crystal  space group  system  functional  remark  result
cadmium mercury zinc selenide CdHgZn2Se4  Amm2, no. 38  -  Stillinger-Weber (force field)  without LO-TO splitting  highest Γ-point phonon frequency 312 cm^-1
CuGaCl4  I-4  -2% biaxial strain in the (001) plane  PBEsol  -  total (electronic + ionic) dielectric constant 5